First-principles data

According to LDA, a BaTiO3/BaSnO3 superlattice (perovskite structure, (111) orientation) (layers 3 and 1 cation planes thick, unstressed R-3m cell, pseudo-cubic axes ordered a ≤ b ≤ c, one domain at 0 K, strain held fixed) (remark: the same calculation in r2SCAN+rVV10 missed its lab check; functionals disagree on whether it's polar) has a lowest eigenvalue of ε(0) of 80.7, a second-largest principal static dielectric constant of 920 and a largest principal static dielectric constant of 920. At the r²SCAN+rVV10 with PBEsol's Born charges and ε∞ level, BaZrO3 perovskite with 1 Zn on Zr sites and 1 oxygen vacancy per 8 f.u. (stress-free monoclinic cell (Cm), most stable ordering examined, a ≤ b ≤ c in pseudocubic notation, constant-strain values for one domain at 0 K) (remark: this method missed its lab check; the cell is polar, so this may be a frozen ferroelectric's response; its symmetry isn't settled) shows a lowest eigenvalue of ε(0) of 41.6, a second-largest principal static dielectric constant of 41.7 and a largest principal static dielectric constant of 42.0. At the r²SCAN+rVV10 with PBEsol's Born charges and ε∞ level, Nd/Ta co-substituted anatase TiO2 with 1 Nd and 1 Ta on the Ti sublattice per 16 f.u. (lowest-energy configuration found, relaxed to zero stress, space group P1, parent anatase axes with a ≤ b, single domain at 0 K and constant strain) (remark: this method missed its lab check; functionals disagree over twofold along one direction; functionals disagree on whether it's polar; the cell is polar, so this may be a frozen ferroelectric's response) shows a lowest eigenvalue of ε(0) of 24.3, a second-largest principal static dielectric constant of 41.3 and a largest principal static dielectric constant of 54.8.